First-principles data

Formula  Symmetry  Functional  Remark  Mean density of states in a window of roughly ±0.4 eV centred on EF [states/eV per atom]
WTeReO9  P3m1, trigonal  PBEsol  doubtful: the average over energy may be far from the value at the Fermi level itself, and can even change the other way  0.247